DFT results

We ran PBEsol on HSE06 geometries on In-site Zn next to F in an interstitial position in bixbyite indium oxide (charge -1, spin 1/2, on the In site with 6 O at a mean 2.18 Å, about C1 symmetry, nucleus: In with 1 F at 2.15 Å and 6 O at 2.15 to 2.28 Å, 2.2 Å from the atom with the most spin) and found that its CQ(¹¹⁵In) is -95.8 MHz and its spin density integrated over the atom's Voronoi cell is -0.002 electrons.